According to hybrid DFT (HSE06), the (10-10) surface of La<sub>3</sub>NiSn (space group P6<sub>3</sub>/mmc) (19.2-Å-thick slab) has a calculated E<sub>g</sub> of 0.00 eV. According to optPBE-vdW, a Zn dopant on a Ge site in Nb<sub>2</sub>BGe (space group P6<sub>3</sub>/mmc) (1 of 8 replaced) (remark: doubtful) has an energy of substitution of 0.84 eV. According to DFT (r2SCAN), Mo<sub>3</sub>Si<sub>4</sub> (space group I4/mmm) has an a of 3.184 Å and a cell parameter along the c axis of 18.88 Å. According to OFR2, the (100) surface of CrB-type ScGa (15.8-Å-thick slab) (remark: doubtful: it includes the strain energy of another functional's geometry) has a surface formation energy of 1.63 J m⁻². At the DFT (r2SCAN) level, TaNb<sub>2</sub>As (space group I-4) shows a formation energy from the elements of -0.47 eV atom⁻¹. According to MS2, a Ga dopant on a Si site (site 3 of 3) in Si<sub>7</sub>CGe<sub>6</sub> (space group R3) (1 of 14 replaced) (remark: doubtful: it includes the strain energy of another functional's geometry) has an energy of substitution of 0.64 eV. At the PET-OMat-S (machine-learned potential) level, the (100) surface of BaCaLa (space group P4/nmm) (3.9-Å-thick slab) (remark: doubtful: a label or description may not fit the structure that was computed) shows a surface formation energy of 0.39 J m⁻². At the rVV10 level, 2H-NbS2 (space group P63/mmc) shows a D(E) averaged from about 0.4 eV below to about 0.4 eV above E<sub>F</sub> of 0.731 states/eV per atom. At the r2SCAN+D3(BJ)-ATM level, the (100) surface of YInV<sub>2</sub>O<sub>8</sub> (space group I-4m2) (3.5-Å-thick slab) shows an ionization potential (IP) of 7.55 eV. At the DFT (PBEsol) level, the (11-20) surface of Al<sub>2</sub>B<sub>2</sub>P<sub>3</sub>As (space group P3m1) (5.3-Å-thick slab) shows a surface formation energy of 0.61 J m⁻². At the r2SCAN+D3(BJ)-ATM level, Sn<sub>4</sub>PtS<sub>8</sub>Se<sub>2</sub> (space group Cm) (remark: doubtful) shows a m<sub>e</sub>* of 0.87 m_e. According to DFT (r2SCAN), ZrTaCoSi<sub>2</sub> (space group I-4m2) has a V/N of 15.9 Å³/atom. At the DFT (r2SCAN) level, a Pt dopant on an Au site in TiCo<sub>4</sub>Au (space group F-43m) (1 of 4 replaced) (remark: doubtful) shows an energy of substitution of -0.89 eV. At the MACE-MPA-0 (machine-learned potential) level, the (010) surface of TiCo<sub>6</sub>Al<sub>5</sub> (space group Cmmm) (6.0-Å-thick slab) shows a surface formation energy of 1.95 J m⁻². At the DFT (r2SCAN) level, La<sub>6</sub>Pd<sub>9</sub>Au<sub>3</sub>Si<sub>2</sub>Sb<sub>10</sub> (space group C222) (dopants on nearby sites) shows a D(E) averaged from about 0.4 eV below to about 0.4 eV above E<sub>F</sub> of 0.342 states/eV per atom. At the r2SCAN+rVV10 level, a Cd dopant on a Sc site in MgScNiCu (space group F-43m) (1 of 8 replaced) shows an energy of substitution of 1.11 eV. According to DFT-LDA, a sheet of BiInSb2Te6 (space group Pm) (1 layer) (remark: doubtful) has an EA of 4.82 eV. According to r2SCAN+SOC, the (100) surface of YZrGe (space group P4/nmm) (4.1-Å-thick slab) has a D(E) averaged from about 0.2 eV below to about 0.2 eV above E<sub>F</sub> of 1.645 states/eV per atom. According to HLE16, CdHg<sub>3</sub>ZnTe<sub>5</sub> (space group Imm2) has a hole effective mass (harmonic mean over directions) of 0.135 m_e. At the DFT (PBEsol) level, the (110) surface of Mg8La (space group I4/mmm) (13.6 Å film) shows a work function φ of 3.43 eV. At the DFT (r2SCAN) level, a Na dopant on a Zr site in baddeleyite (ZrO<sub>2</sub>) (1 of 8 replaced) shows a net magnetic moment of the simulation cell (spin only) of 3 Bohr magnetons and a maximum local spin moment of 0.801 Bohr magnetons. At the r2SCAN+D3(BJ) level, a neutral N vacancy in spinel SnGe<sub>2</sub>N<sub>4</sub> (28-atom cell, chemical potentials of the pure elements) shows an energy of formation of 2.35 eV. According to MACE-MPA-0 (machine-learned potential), a Te dopant on a P site in rock-salt InP (space group Fm-3m) (1 of 27 replaced) has an energy of substitution of -0.48 eV. At the DFT (PBEsol) level, the (101) surface of PtIn<sub>4</sub> (space group P4/nbm) (6.4-Å-thick slab) shows a work function φ of 4.17 eV.